NaSi2BO6 (space group C2/c, no. 15) was studied in r²SCAN, where its shortest B–O bond length equals 1.47 Å, its shortest Si–O bond length equals 1.61 Å and its shortest Na–O bond length equals 2.22 Å. Sr2Ag3Au2 (space group C2/m, no. 12) was studied in r²SCAN, where its shortest Ag–Au bond length equals 2.85 Å, its NN Ag–Ag separation equals 2.86 Å and its shortest Sr–Au bond length equals 3.14 Å. Na2CePuTe4 (space group P2/m, no. 10) was studied in r2SCAN+rVV10, where its largest sphere-integrated spin magnetisation equals 4.97 μ_B. CaLaRu2Ge2 (space group P4mm, no. 99) was studied in r²SCAN, where its E_form equals -0.68 eV per atom. Pb2VCl6 (space group R-3, no. 148) was studied in r2SCAN+U+rVV10, where its mean Pb Bader volume equals 25.6 Å³, its mean V Bader volume equals 10.9 Å³ and its mean Cl Bader volume equals 29.1 Å³. As measured, In2S3 (I41/amd) has an electronic permittivity of 6.5. As measured, In2S3 (γ, P-3m1) has a refractive index of 3.06 (300 K, As-doped). Within r2SCAN shifted to the HSE06 gap, In2S3 (space group C2/m) is found to have a zero-frequency electronic refractive index of 2.64, an electronic contribution to the dielectric constant of 6.95, an index of refraction n for 589 nm light of 2.92, a double refraction at long wavelengths of 0.058, a Δn at 589 nm of 0.076 and a direct optical absorption onset E_onset at 1 μm⁻¹ of 2.00 eV. Tl3Mn2Br8 (space group C2/m) was studied in r2SCAN+U+rVV10, where its magnitude of the Mn spin magnetic moment with spin-orbit coupling equals 4.27 μ_B and its total spin mag. moment incl. SO coupling equals 9.01 μB per formula unit. Within r²SCAN, TiNbRhIr (space group I-4m2, no. 119) is found to have a magnitude of the Ti spin magnetic moment with spin-orbit coupling of 0.29 μ_B and a magnitude of the Nb spin magnetic moment with spin-orbit coupling of 0.18 μ_B.